Calculated properties

formula & space group & theory & ΔH_f [eV atom⁻¹] \\
\hline
MgZnS2 (magnesium zinc sulfide) & Cm, #8 & hybrid DFT (HSE06) & -1.26 \\
Ca4Ir2PdPtZn2 & Cm, #8 & hybrid DFT (HSE06) & -0.64 \\
Ba4PCl5 & Immm, #71 & DFT (r2SCAN) & -2.53 \\
Ta3NbN4 (tantalum niobium nitride) & P-6m2, #187 & PET-MAD-S 1.6 (machine-learned potential) & -1.36 \\